Simulation summary

With HSE06, we obtain for a bismuth-on-hafnium substitution (BiHf) (site 2 of 2) in HfSnO4 (hafnium tin oxide) (space group Pmmm, #47) (1/4 substitution) (remark: doubtful: it includes the strain energy of another functional's geometry) a ΔE_sub of 9.50 eV.
Calculations on a lutetium-on-yttrium substitution (LuY) in La-Y-Os compound LaYOs4 (space group F-43m, #216) (1/4 substitution) with TM (remark: doubtful: it includes the strain energy of another functional's geometry) yield a ΔE_sub of -0.04 eV.
Calculations on a scandium substitutional (ScY) in hcp yttrium (space group P63/mmc, #194) (1/36 substitution) with PBEsol yield a ΔE_sub of 0.11 eV.
With r²SCAN, we obtain for a platinum-on-palladium substitution (PtPd) in Ca-Pd-Cu compound Ca2Pd2Cu (space group C2/m, #12) (1/12 substitution) a ΔE_sub of -0.64 eV.
Calculations on an arsenic-on-sulfur substitution (AsS) (site 1 of 2) in discandium trisulfide (Sc2S3) (space group Fddd, #70) (1/24 substitution) with MACE-MPA-0 (machine-learned potential) yield a ΔE_sub of 2.35 eV.
With r2SCAN+rVV10, we obtain for Si substituting for As in Ga4N3As (space group Pm) (1 in 4) a ΔE_sub of 0.89 eV.
With PBEsol, we obtain for a gallium-on-zinc substitution (GaZn) in antiperovskite Ni3ZnC (1/8 substitution) a ΔE_sub of -0.35 eV.
With r²SCAN, we obtain for a tungsten-on-titanium substitution (WTi) (14-fold site) in Ti2Ni2Cu2InAl (space group P-4m2, #115) (1/8 substitution) a ΔE_sub of 2.00 eV.
With PBEsol, we obtain for a vanadium-on-zirconium substitution in Y4ZrSi3 (yttrium zirconium silicide) (space group P-31m, #162) (1/4 substitution) a ΔE_sub of 0.96 eV.
With PBEsol, we obtain for Ni substituting for Mn in Mn3Co (space group P63/mmc) (1 in 18) a ΔE_sub of 0.21 eV.
Calculations on an antimony-on-molybdenum substitution (SbMo) (site 1 of 3) in WMo3SSe7 (space group Pm, #6) (1/12 substitution) with SOGGA11 (remark: doubtful: it includes the strain energy of another functional's geometry) yield a ΔE_sub of 4.55 eV.
With PBEsol, we obtain for a lead-on-tantalum substitution (PbTa) (next to 4 N and 2 O) in γ-TaNO (1/16 substitution) a ΔE_sub of 8.33 eV.